formula  symmetry  system  method  remark  result
low-cristobalite SiO2 (101) facet carrying trimethylsilyloxy groups at 2.4/nm² and OH at 2.4/nm²  -  C atom (in a molecule with no bond to the surface; bonded to 3 H and C) of intact adsorbed BuPO3H2, coverage = 0.61/nm2  r2SCAN ΔSCF on r2SCAN+rVV10 geometries  not checked against measurements; one of several forms of this termination  core-level C 1s binding-energy shift (relative to C bonded to 3 H and C in gaseous BuPO3H2) -0.55 eV; initial-state part of the C 1s shift (relative to C bonded to 3 H and C in gaseous BuPO3H2) 0.06 eV; final-state (screening) part of the C 1s shift (relative to C bonded to 3 H and C in gaseous BuPO3H2) -0.61 eV
hydroxyl-covered m-HfO2(-111) with terminal OH at 2.3/nm², bridging OH at 2.3/nm² and H2O at 2.3/nm²  -  C atom (bonded to H and 2 C) of intact adsorbed acetylacetone (enol), coverage = 0.76/nm2  r2SCAN ΔSCF on r2SCAN+rVV10 geometries  not checked against measurements; at best metastable, as a reacted form is lower  C 1s core-level shift with respect to the C bound to H and 2 C atoms in gaseous Hacac 0.23 eV; initial-state part of the C 1s shift (relative to C bonded to H and 2 C in gaseous Hacac) 1.29 eV; final-state (screening) part of the C 1s shift (relative to C bonded to H and 2 C in gaseous Hacac) -1.06 eV
4H-SiC  -  Mg_{Si}-Ti_{Si} pair, 4H polytype, charge -2, on the Si site with 4 C at 1.88 to 1.89 Å, atom: C with 2 Si at 1.80 to 1.81 Å, 1 Ti at 1.91 Å and 1 Mg at 2.09 Å, 1.9 Å from the defect  r2SCAN ΔSCF  such values missed their lab check  carbon 1s core-electron binding energy minus its value at the same site in the defect-free lattice -2.20 eV; C 1s core-level binding energy shift relative to the average over C sites in the perfect crystal -2.22 eV; initial-state C 1s binding-energy shift with respect to the corresponding site in the pristine crystal -1.95 eV; final-state contribution to the C 1s core-level shift relative to the same site in the perfect crystal -0.25 eV
AlN(10-10), with one NH2 on each top Al and one H on each top N  -  C atom (in C5H5Mg; bonded to H and 2 C; one of 2 alike) of the adsorbed product of the step N-H* + MgCp2 → N-Mg(C5H5)* + CpH, coverage 1.08 per nm²  PBEsol ΔSCF on r2SCAN+rVV10 geometries  not checked against measurements; the product may have lower forms  shift in carbon 1s binding energy from that of carbon bonded to H, 2 C and Mg in gaseous bis(cyclopentadienyl)magnesium -1.71 eV
bare Ta(110)  -  C atom (bonded to O and 2 C, and to Ta of the surface) of intact adsorbed acetylacetone (enol), coverage 0.81 per nm²  RPBE ΔSCF on r2SCAN+rVV10 geometries  not checked against measurements  core-level C 1s binding-energy shift (relative to C bonded to O and 2 C in gaseous Hacac, 1.31, 1.38 and 1.49 Å from its heavy neighbours, after adding the adsorbate-free surface's work function) -2.45 eV
clean W(110)  -  C atom (bonded to H, 2 C and Ru; C-C 1.44 to 1.47 Å, C-Ru 2.24 Å) of intact adsorbed (benzene)(1,3-cyclohexadiene)ruthenium, coverage = 0.88/nm2  PBEsol ΔSCF on r2SCAN+rVV10 geometries  not checked against measurements; partly dissociated, with a bond stretched by over 18%  core-level C 1s binding-energy shift (relative to C bonded to H, 2 C and Ru in gaseous Ru(C6H6)(chd), 1.42, 1.43 and 2.13 Å from its heavy neighbours, after adding the adsorbate-free surface's work function) -0.47 eV
SiO2 on the polar faces of 4H-SiC  -  C atom (bonded to 3 Si at 1.77 to 1.78 Å; 2.1 Å from the defect's centre; 5.9 Å into the 4H-SiC from the interface at the C face (000-1) of 4H-SiC) at a Si vacancy (charge -3; spin moment 1 μB; 3.8 Å into the 4H-SiC from the interface at the C face (000-1) of 4H-SiC) in a stack  HSE06 ΔSCF  atoms' shifts narrowly missed their lab check; one small model of the interface; the mean of any spin-split line  ΔBE (C 1s, same atom, with defect minus without) -3.14 eV
Si(100)-(2×1), with one F on each dimer atom  -  C atom (in C9H17N2Zr; bonded to 3 H and N; one of 4 alike) of reacted ZrCp(NMe2)3 (split into C9H17FN2Zr (with F from the slab, on F) and C2H6N (on Si)), coverage 0.85 per nm²  r2SCAN ΔSCF on r2SCAN+rVV10 geometries  not checked against measurements; other products may be lower  C 1s core-level shift (CLS) referenced to C with 3 H and one N as bonded neighbors in an isolated ZrCp(NMe2)3 molecule 0.39 eV; initial-state part of the C 1s shift (relative to C bonded to 3 H and N in gaseous ZrCp(NMe2)3) 1.27 eV; final-state contribution to the C 1s core-level binding-energy shift relative to C bonded to 3 H and N in gas-phase ZrCp(NMe2)3 -0.88 eV
bare Cu(111)  -  C atom (in C2H6Al; bonded to 3 H and Al; one of 2 alike) of the adsorbed product of the step AlMe3 → AlMe2* + Me*, coverage 1.14 per nm²  RPBE ΔSCF on r2SCAN+rVV10 geometries  not checked against measurements; the product may have lower forms  C 1s CLS (reference: C bonded to 3 H and Al in TMAl gas, WF of the adsorbate-free surface added) -1.69 eV
ZrO2(-111) (monoclinic, clean surface)  -  C atom (in C2H5; bonded to 2 H and C, and to Zr of the surface; C-C 1.53 Å, C-surface Zr 2.39 Å) of the adsorbed product of the step ZnEt* → Zn* + Et* (earlier: ZnEt2 dissociates at its bond to Et), coverage = 0.75/nm2  HSE06 ΔSCF on r2SCAN+rVV10 geometries  not checked against measurements; the product may have lower forms  C 1s XPS binding-energy shift relative to C bonded to 3 H and C in gaseous diethylzinc (DEZ) -2.20 eV
α-Al2O3  #167  C_{O}-Zr_{Al} pair, charge +1, atom: C with 1 O at 1.71 Å, 3 Al at 1.97 to 2.03 Å and 1 Zr at 2.16 Å, part of the defect  r2SCAN ΔSCF  such values missed their lab check; less sure, as charge may have moved towards the hole  C 1s core-level shift with respect to C_Al in the +1 charge state -8.42 eV; final-state contribution to the C 1s core-level shift relative to C on the Al site in charge state +1 -0.76 eV
clean Mo(110)  -  C atom (bonded to O and S, and to 2 Mo of the surface) of intact adsorbed COS, coverage = 0.89/nm2  r2SCAN ΔSCF on r2SCAN+rVV10 geometries  not checked against measurements; partly dissociated, with a bond stretched by over 18%; at best metastable, as a reacted form is lower  C 1s BE shift (adsorbate-free surface WF added, ref. C bound to O and S in COS gas) -5.93 eV; initial-state part of the C 1s shift (relative to C bonded to O and S in gaseous COS, after adding the adsorbate-free surface's work function) -1.34 eV; final-state (screening) part of the C 1s shift (relative to C bonded to O and S in gaseous COS, after adding the adsorbate-free surface's work function) -4.59 eV
pristine anatase TiO2(101)  -  C atom (in C9H21O3Ti; bonded to H, O and 2 C; C-O 1.41 Å, C-C 1.52 Å) of the adsorbed product of the step Ti(OiPr)4 → Ti(OiPr)3* + OiPr*, coverage = 0.86/nm2  r2SCAN ΔSCF on r2SCAN+rVV10 geometries  not checked against measurements; the product may have lower forms  core-level C 1s binding-energy shift (relative to C bonded to H, O and 2 C in gaseous Ti(OiPr)4) 0.78 eV; initial-state part of the C 1s shift (relative to C bonded to H, O and 2 C in gaseous Ti(OiPr)4) 1.81 eV; final-state (screening) part of the C 1s shift (relative to C bonded to H, O and 2 C in gaseous Ti(OiPr)4) -1.03 eV
clean In0.5Ga0.5As(110) surface  -  C atom (bonded to 2 C and N) of intact adsorbed aniline, coverage = 0.69/nm2  PBEsol ΔSCF on r2SCAN+rVV10 geometries  not checked against measurements; the alloy is an ordered stand-in; less sure, as electrons probably drifted into a level that the hole pulls down  shift in carbon 1s binding energy from that of carbon bonded to nitrogen and 2 carbon atoms in aniline vapour -0.41 eV
clean Ru(0001)  -  C atom (bonded to N and 3 C; one of 2 alike) of intact adsorbed SiH2(NHtBu)2, coverage = 0.63/nm2  RPBE ΔSCF on r2SCAN+rVV10 geometries  not checked against measurements; at best metastable, as a reacted form is lower  core-level C 1s binding-energy shift (relative to C bonded to N and 3 C in gaseous SiH2(NHtBu)2, after adding the adsorbate-free surface's work function) -0.64 eV
amorphous Si2N2O with 1.7 NH2, 3.4 OH and 3.4 NH per nm²  -  C atom (bonded to 3 H and Ga; one of 3 alike) of intact adsorbed GaMe3, coverage 0.85 per nm²  HSE06 ΔSCF on r2SCAN+rVV10 geometries  not checked against measurements; one small patch, and a learned potential made the glass; the surface is metastable, as it has a lower form  C 1s CLS (ref.: C bonded to 3 H and Ga in GaMe3 gas) -1.41 eV